DFT results

When a cesium fluoride (100) (Fm$\bar{3}$m)/cadmium telluride (100) (F$\bar{4}$3m) heterostructure is calculated with r2SCAN+rVV10 with HSE06 band edges, the valence band offset of CsF with respect to CdTe is -3.70 eV and the conduction band offset of CsF with respect to CdTe is 2.36 eV. When a Bi$_{2}$OS$_{2}$(001) (P4/nmm)/beryllium telluride (100) (F$\bar{4}$3m) heterostructure is calculated with r2SCAN+rVV10 with HSE06 band edges, the valence band offset of Bi$_{2}$OS$_{2}$ with respect to BeTe is -1.31 eV and the conduction band offset of Bi$_{2}$OS$_{2}$ with respect to BeTe is -2.76 eV. When Fm-3m PbTe(100) on Pmc21 ScAlN2(010) [wurtzite (10-10)] is calculated with r2SCAN+rVV10 with HSE06 band edges, the valence band offset of PbTe with respect to ScAlN$_{2}$ is 1.10 eV and the conduction band offset of PbTe with respect to ScAlN$_{2}$ is -2.72 eV. We ran r2SCAN+rVV10 with HSE06 band edges on a potassium bromide (100) (Fm$\bar{3}$m)/tin telluride (100) (Fm$\bar{3}$m) heterostructure and found that its valence band offset of KBr with respect to SnTe is -3.24 eV and its conduction band offset of KBr with respect to SnTe is 2.02 eV.